Computed values

Within HSE06, gallium-site gold in InGaZnO₄ (P2/m, no. 10) (Ga and Zn ordered in rows, charge +1, spin 1/2, about Cs symmetry, nucleus: Zn with 4 O at 1.95 to 2.00 Å, 2.0 Å from the atom with the most spin, mean of 2 alike) (remark: the sign means little, as η is near 1) is found to have a quadrupole coupling eQVzz/h of ⁶⁷Zn of 9.62 MHz and a field-gradient asymmetry η of 0.92.